DFT results

crystal  space group  case  theory  remark  result
diamond cubic Si  Fd-3m  Bi_Si–Si_i, net magnetization 1 μB (q = +2), 0 μB (q = +1), metastable geometry for q = +2  r²SCAN  one charge is never the lowest (negative U); the pair isn't bound at some charges  configuration coordinate displacement ΔQ for the +2/+1 transition 8.00 amu^½ Å; max. atomic displacement, +2/+1 1.18 angstrom
ZB InP  -  Pt_In, total spin moment of 3 μB in the 0 charge state and 2 μB in the -1 charge state  DD-r2SCAN  the spin is unsure  configuration coordinate displacement ΔQ for the 0/-1 transition 3.57 amu^½ Å; max. atomic displacement, 0/-1 0.15 angstrom
beta-Ga2O3  C2/m  vacancy of Ga next to interstitial H, on the Ga site with 4 O neighbours at a mean 1.84 Å, net spin 2 μB at charge +2 and 1 μB at charge +1  DD-r2SCAN  the same atoms are lower as another defect  configuration coordinate displacement ΔQ for the +2/+1 transition 7.05 amu^½ Å; max. atomic displacement, +2/+1 0.70 angstrom
sinoite (Si2N2O)  -  B_Si, total spin moment of 1 μB in the 0 charge state and 0 μB in the -1 charge state  r²SCAN  -  configuration coordinate displacement ΔQ for the 0/-1 transition 0.84 amu^½ Å; max. atomic displacement, 0/-1 0.07 angstrom
zinc-blende AlAs  F-43m  vacancy of Al, net spin 1 μB at charge -2 and 0 μB at charge -3  DD-r2SCAN  -  configuration coordinate displacement ΔQ for the -2/-3 transition 3.29 amu^½ Å; max. atomic displacement, -2/-3 0.29 angstrom
diamond (C)  -  V_C–V_C, total spin moment of 0 μB in the +2 charge state and 1 μB in the +1 charge state  HSE  -  configuration coordinate displacement ΔQ for the +2/+1 transition 0.40 amu^½ Å; max. atomic displacement, +2/+1 0.04 angstrom
wurtzite ZnO  -  Au_Zn, total spin moment of 1 μB in the 0 charge state and 0 μB in the -1 charge state  DD-r2SCAN  -  configuration coordinate displacement ΔQ for the 0/-1 transition 4.32 amu^½ Å; max. atomic displacement, 0/-1 0.29 angstrom
cuprite Cu2O  -  N_O, total spin moment of 2 μB in the +1 charge state and 1 μB in the 0 charge state  HSE  -  configuration coordinate displacement ΔQ for the +1/0 transition 2.40 amu^½ Å; max. atomic displacement, +1/0 0.09 angstrom